compound	space group	case	functional	remark	result
Ga$_{3}$SeS$_{2}$	C2/m, No. 12	+1.6% equibiaxial strain in (010), other strain components zero	PBE+D3(BJ)	-	hole effective mass (harmonic mean over directions) 0.355 m_0; total energy per atom referenced to zero strain 2.674 meV/atom; mean biaxial stress (tension positive) 1.133 GPa
ordered Ge$_{0.5}$Si$_{2.5}$N$_{4}$	I$\bar{4}$, No. 82	+3% equibiaxial strain in (001)	GFN1-xTB (tight binding)	doubtful	hole effective mass (harmonic mean over directions) 2.607 m_0
WMoS$_{2}$Se$_{2}$	Pm, No. 6	+1% equibiaxial strain in (001)	GFN1-xTB (tight binding)	-	hole effective mass (harmonic mean over directions) 0.649 m_0; total energy per atom referenced to zero strain 2.175 meV/atom; mean biaxial stress (tension positive) 1.872 GPa
Te6O11Br2	Cmcm	+4.5% shear strain between [001] and [010]	DFT-r2SCAN	-	hole effective mass (harmonic mean over directions) 1.188 m_0; total energy per atom referenced to zero strain 2.575 meV/atom; τ 1.069 GPa
ordered Cd$_{0.25}$Zn$_{0.75}$S	Amm2, No. 38	-	DFT-PBEsol	-	hole effective mass (harmonic mean over directions) 0.358 m_0
sodium bismuth sulfide	R$\bar{3}$m, No. 166	-1.6% equibiaxial strain in (0001)	DFT-PBE	doubtful	hole effective mass (harmonic mean over directions) 1.221 m_0
orthorhombic silicon diselenide	Ibam, No. 72	+1.5% equibiaxial strain in (100)	rev-vdW-DF2	-	hole effective mass (harmonic mean over directions) 1.221 m_0; total energy per atom referenced to zero strain 1.990 meV/atom; mean biaxial stress (tension positive) 0.829 GPa
LuPb2TaO6	R3	-	DFT-PBEsol	-	hole effective mass (harmonic mean over directions) 0.992 m_0; G$_{H}$ 39.49 GPa; VRH Young's modulus 105.7 GPa; second-order elastic constant C$_{11}$ 198.0 GPa; second-order elastic constant C$_{12}$ 114.9 GPa